Calculated properties

aqueous Si(GeH3)(OH)F-GeH3, before any attack on the bond shown by the dash; ωB97M-V/SMD//B3LYP-D4; Wiberg bond index of the Si–Ge bond to the leaving group 0.94; IAO net charge q(Si) of the central atom 1.18 e; IAO charge q(Ge) of the leaving atom 0.19 e; E(HOMO) -9.222 eV; E_LUMO (possibly a diffuse state) 0.920 eV
transition state in the aqueous oxidation of the Si-Ge bond of SiH2(OH)-GeH3 (a cluster model of SiGe) by ClO⁻, 3 further explicit waters, etchant at 1 mol/L, one-step oxidation; at this point: Si-O forms, Ge-O forms, Si-Ge breaks and O-Cl breaks; ωB97M-V/SMD//B3LYP-D4; Wiberg bond index of the Si–Ge bond to the leaving group 0.91; IAO net charge q(Si) of the central atom 0.92 e; IAO charge q(Ge) of the leaving atom 0.15 e; WBI of the forming Si–O bond 0.21
first transition state in the aqueous cleavage of the Si-Ge bond of Si(OH)-Ge at a corner of a ten-atom cage cut from silicon and capped with H, as on a (111) face, with Si elsewhere (a cluster model of SiGe) by F⁻, 3 further explicit waters, etchant at 1 mol/L, associative path; at this point: Si-F forms; ωB97M-V/SMD//B3LYP-D4; Wiberg bond index of the Si–Ge bond to the leaving group 0.84; IAO net charge q(Si) of the central atom 0.71 e; IAO charge q(Ge) of the leaving atom -0.04 e; WBI of the forming Si–F bond 0.17
intermediate in the aqueous oxidation of the Si-Ge bond of Si(GeH3)(OH)F-GeH3 (a cluster model of SiGe) by peracetic acid, 3 further explicit waters, etchant at 1 mol/L, multistep oxidation; at this point: adduct; ωB97M-V/SMD//B3LYP-D4; Wiberg bond index of the Si–Ge bond to the leaving group 0.86; IAO net charge q(Si) of the central atom 1.22 e; IAO charge q(Ge) of the leaving atom 0.14 e